scalar-relativistic r2SCAN gives a single gas-phase pair of neutral Co and Hg atoms (lowest-lying state found, measured from the free-atom dissociation limit) (remark: not checked against measurements) an interaction energy (0.8 Å apart) of 453.3 eV and an interaction energy (0.9 Å apart) of 276.3 eV. scalar-relativistic PBE0 predicts that a single gas-phase pair of neutral Rh and Ir atoms (lowest-lying state found, measured from the free-atom dissociation limit) (remark: not checked against measurements; lacks spin-orbit coupling, which matters here) has an interaction energy (1.8 Å apart) of 0.707 eV, an interaction energy (2 Å apart) of -2.076 eV and an interaction energy (2.2 Å apart) of -2.881 eV. scalar-relativistic PBE0 gives a single gas-phase pair of neutral Ca and Pt atoms (lowest-lying state found, measured from the free-atom dissociation limit) (remark: not checked against measurements) an interaction energy (0.7 Å apart) of 673.3 eV, an interaction energy (0.8 Å apart) of 393.1 eV and an interaction energy (0.9 Å apart) of 235.1 eV. scalar-relativistic PBE0 gives a single gas-phase pair of neutral Se and Pt atoms (lowest-lying state found, measured from the free-atom dissociation limit) (remark: not checked against measurements; lacks spin-orbit coupling, which matters here) an interaction energy (1.1 Å apart) of 130.2 eV, an interaction energy (1.2 Å apart) of 79.57 eV, an interaction energy (1.3 Å apart) of 48.04 eV, an interaction energy (1.4 Å apart) of 28.15 eV, an interaction energy (1.5 Å apart) of 15.50 eV and an interaction energy (1.6 Å apart) of 7.470 eV. scalar-relativistic MP2 gives a single gas-phase pair of neutral Nb and Tc atoms (lowest-lying state found, measured from the free-atom dissociation limit) (remark: not checked against measurements; less sure, as one determinant describes the pair poorly; far from CCSD(T), as second order isn't enough) an interaction energy (1.4 Å apart) of 12.30 eV, an interaction energy (1.5 Å apart) of 2.119 eV, an interaction energy (1.6 Å apart) of -4.279 eV and an interaction energy (1.8 Å apart) of -10.33 eV. scalar-relativistic Hartree-Fock predicts that a single gas-phase pair of neutral He and Cu atoms (lowest-lying state found, measured from the free-atom dissociation limit) (remark: not checked against measurements) has an interaction energy (2 Å apart) of 0.666 eV, an interaction energy (2.2 Å apart) of 0.530 eV, an interaction energy (2.4 Å apart) of 0.333 eV, an interaction energy (2.6 Å apart) of 0.210 eV and an interaction energy (2.8 Å apart) of 0.131 eV. scalar-relativistic PBE0 gives a single gas-phase pair of neutral K and Sc atoms (lowest-lying state found, measured from the free-atom dissociation limit) (remark: not checked against measurements) an interaction energy (0.2 Å apart) of 7754.0 eV, an interaction energy (0.25 Å apart) of 4981.8 eV, an interaction energy (0.3 Å apart) of 3288.2 eV, an interaction energy (0.35 Å apart) of 2253.8 eV, an interaction energy (0.4 Å apart) of 1602.5 eV and an interaction energy (0.45 Å apart) of 1169.8 eV. scalar-relativistic Hartree-Fock predicts that an isolated pair of neutral Ni and Sr atoms (lowest electronic state found, relative to the separate atoms) (remark: not checked against measurements) has an interaction energy (0.6 Å apart) of 962.7 eV, an interaction energy (0.7 Å apart) of 543.9 eV, an interaction energy (0.8 Å apart) of 304.5 eV, an interaction energy (0.9 Å apart) of 178.5 eV, an interaction energy (1 Å apart) of 109.3 eV and an interaction energy (1.1 Å apart) of 69.22 eV. scalar-relativistic Hartree-Fock predicts that a single gas-phase pair of neutral Cu and In atoms (lowest-lying state found, measured from the free-atom dissociation limit) (remark: not checked against measurements) has an interaction energy (0.3 Å apart) of 8860.7 eV, an interaction energy (0.35 Å apart) of 5948.3 eV, an interaction energy (0.4 Å apart) of 4148.7 eV, an interaction energy (0.45 Å apart) of 2994.8 eV, an interaction energy (0.5 Å apart) of 2141.2 eV and an interaction energy (0.6 Å apart) of 1132.4 eV. scalar-relativistic MP2 gives a single gas-phase pair of neutral Sr and Re atoms (lowest-lying state found, measured from the free-atom dissociation limit) (remark: not checked against measurements; lacks spin-orbit coupling, which matters here) an interaction energy (2 Å apart) of 2.437 eV, an interaction energy (2.2 Å apart) of 1.509 eV, an interaction energy (2.4 Å apart) of 1.325 eV and an interaction energy (2.6 Å apart) of 0.635 eV. scalar-relativistic PBE0 gives an isolated neutral Y–Y atom pair (lowest-lying state found, measured from the free-atom dissociation limit) (remark: not checked against measurements) an interaction energy (1.3 Å apart) of 59.90 eV, an interaction energy (1.4 Å apart) of 39.87 eV, an interaction energy (1.5 Å apart) of 26.45 eV, an interaction energy (1.6 Å apart) of 17.38 eV, an interaction energy (1.8 Å apart) of 7.019 eV and an interaction energy (2 Å apart) of 2.086 eV. scalar-relativistic ωB97M-V gives a single gas-phase pair of neutral Ir and Au atoms (lowest-lying state found, measured from the free-atom dissociation limit) (remark: not checked against measurements; lacks spin-orbit coupling, which matters here) an interaction energy (2 Å apart) of 1.334 eV, an interaction energy (2.2 Å apart) of -1.162 eV and an interaction energy (2.4 Å apart) of -1.944 eV. scalar-relativistic CCSD(T) gives a single gas-phase pair of neutral He and Y atoms (lowest-lying state found, measured from the free-atom dissociation limit) (remark: not checked against measurements) an interaction energy (0.3 Å apart) of 706.1 eV, an interaction energy (0.35 Å apart) of 511.4 eV, an interaction energy (0.4 Å apart) of 378.0 eV, an interaction energy (0.45 Å apart) of 282.2 eV, an interaction energy (0.5 Å apart) of 212.6 eV and an interaction energy (0.6 Å apart) of 125.2 eV. scalar-relativistic MP2 gives a single gas-phase pair of neutral K and Sr atoms (lowest-lying state found, measured from the free-atom dissociation limit) (remark: not checked against measurements) an interaction energy (0.4 Å apart) of 2568.9 eV, an interaction energy (0.45 Å apart) of 1820.8 eV, an interaction energy (0.5 Å apart) of 1328.2 eV, an interaction energy (0.6 Å apart) of 771.3 eV, an interaction energy (0.7 Å apart) of 487.9 eV and an interaction energy (0.8 Å apart) of 321.3 eV. scalar-relativistic PBE0 gives an isolated pair of neutral Ti and Cd atoms (lowest electronic state found, relative to the separate atoms) (remark: not checked against measurements) an interaction energy (0.3 Å apart) of 7053.0 eV, an interaction energy (0.35 Å apart) of 4744.9 eV, an interaction energy (0.4 Å apart) of 3322.0 eV, an interaction energy (0.45 Å apart) of 2397.8 eV, an interaction energy (0.5 Å apart) of 1779.4 eV and an interaction energy (0.6 Å apart) of 1011.6 eV. scalar-relativistic r2SCAN predicts that a single gas-phase pair of neutral He and Sn atoms (lowest-lying state found, measured from the free-atom dissociation limit) (remark: not checked against measurements) has an interaction energy (2.4 Å apart) of 0.084 eV and an interaction energy (2.6 Å apart) of 0.036 eV.